With PET-OMat-S (machine-learned potential), we obtain for the La-In-Bi compound LaIn3Bi2 (C2/c) a shear modulus (Hill average) of 10.82 GPa, a Young's modulus (Hill average) of 29.84 GPa, a Poisson's ratio (Hill average) of 0.379, a longitudinal speed of sound in a polycrystal of 2.582 km/s, a transverse speed of sound in a polycrystal of 1.138 km/s and an elastic Debye temperature of 123.3 K.